Calculated properties

With r²SCAN+D3(BJ), we obtain for the (100) facet of intermetallic BaMg2PtAu in I4mm, No. 107 (4.4 Å film) a surface energy γ of 1.0 J m⁻².
Calculations on CaPtH4 (calcium platinum hydride) in Immm, No. 71 with PET-OMat-S+D3(BJ) (machine-learned potential) yield a mean atomic volume of 10 Å3/atom.
With HSE06, we obtain for an indium substitutional on thallium (In(Tl)) in PdTl2F6 (palladium thallium fluoride) in Fm-3m, No. 225 (1 in 8) a theoretical max. energy gap near EF of 2.121 eV and a theoretical energy gap between occupied and unoccupied states of 2.121 eV.
With r2SCAN, we obtain for a neutral Ru vacancy (site 1 of 4) in TaNbRu4Rh2 in Pmm2 (32-atom cell) an average nearest-neighbor outward relaxation at the defect site of -0.019 angstrom and a maximum host-atom displacement Δr_max of 0.037 angstrom.
With r2SCAN, we obtain for Hf3Co2Au3 in P-62m a DOS near EF (about ±0.4 eV) of 0.597 states/eV per atom.
Calculations on the (110) facet of Rb2Pt3S4 (rubidium platinum sulfide) in Fmmm, No. 69 (11.0 Å film) with r2SCAN yield a surface energy γ of 0.9 J m⁻².
Calculations on the (11-20) facet of Au2SnSb (gold tin antimonide) in R3m, No. 160 (10.3 Å film) with PBEsol yield an average distance from each atom to its closest neighbor of 2.746 angstrom, a slab thickness d between the centres of the outermost atoms of 9.016 angstrom and a minimum distance between any two atoms of 2.680 angstrom.
With rVV10, we obtain for Y substituting for U in UAs in Fm-3m (1 in 16) a DOS near EF (about ±0.4 eV) of 2.476 states/eV per atom, a spin polarisation of the electronic states near the Fermi level of 76.92 %, a total magnetic moment per cell of 37.86 Bohr magnetons and a max. atomic spin moment ms of 2.160 Bohr magnetons.
Calculations on Mg4CdTe5 (magnesium cadmium telluride) in R3m, No. 160 with PET-MAD-S 1.6 (machine-learned potential) yield a mean atomic volume of 34 Å3/atom.
Calculations on the neutral silver self-interstitial (Ag(i)) in intermetallic PdAg15 in P-6m2, No. 187 (32-atom cell, Ag-rich) with LDA (remark: doubtful: it includes the strain energy of another functional's geometry) yield a formation enthalpy of 2.5 eV.
Calculations on a tellurium substitutional on selenium (Te(Se)) (3-fold site) in laitakarite (Bi4Se3) (1 in 12) with r²SCAN+D3(BJ) yield an a-axis length of 4.284 angstrom, a cell parameter along the c axis of 40.96 angstrom, a mean dopant–neighbour distance over the 3 closest atoms of 3.051 angstrom and a change in average atomic volume of 1.304 %.
With PBEsol, we obtain for a phosphorus substitutional on oxygen (P(O)) (4-fold site) in K2Al2O3F2 in C2/m, No. 12 (1 in 12) a substitutional energy of 6.5 eV.
Calculations on AgSi2Bi3 in Cc, No. 9 with PBEsol yield a mean atomic volume of 31 Å3/atom.
Calculations on the (11-20) surface of Au3In3Sn in R-3 (8.2 Å film) with r2SCAN yield an average distance from each atom to its closest neighbor of 2.742 angstrom, a slab thickness d between the centres of the outermost atoms of 6.516 angstrom and a minimum distance between any two atoms of 2.677 angstrom.
With r²SCAN+SOC, we obtain for the neutral strontium self-interstitial (Sr(i)) in intermetallic Sr3Ga3Al2 in P2_1/m, No. 11 (32-atom cell, from the pure elements) (remark: doubtful: it includes the strain energy of another functional's geometry) a formation enthalpy of 2.7 eV.
With PET-MAD-S 1.6+D3(BJ) (machine-learned potential), we obtain for a 2D form of Tl2O (thallium(I) oxide) in R-3m, No. 166 (4 layers) an energy of cleavage of 0.4 J m⁻².